RPBE on r2SCAN geometries gives a tungsten-on-aluminum substitution (WAl) in NbAl3 intermetallic (space group I4/mmm) (the lowest of the inequivalent sites, rich limits set by the pure elements or spontaneous vacancies, ignoring other compounds) (remark: not checked against measurements) a defect formation energy of dissolved W, Nb-rich chemical potentials, bulk W reference of 1.65 eV and a defect formation energy of dissolved W, Al-rich chemical potentials, bulk W reference of 2.21 eV.

r2SCAN with half a core hole predicts that an O atom (neighbours Zn at 1.96 Å (which has 4 O), In at 2.10 Å (4 O), In at 2.24 Å (6 O), In at 2.37 Å (6 O)) in InGaZnO4 (amorphous, quench rate = 270 K/ps) (defect-free, quenched sample 6, 1 eV broadening, energy scale calibrated to ZnO's measured peak) (remark: not checked against measurements; a learned potential made the glass) has an O K-edge σ_abs at peak 1 of 2 of 1.12 Mb and an oxygen K-edge photoabsorption cross section at peak 2 of 2 of 0.97 Mb.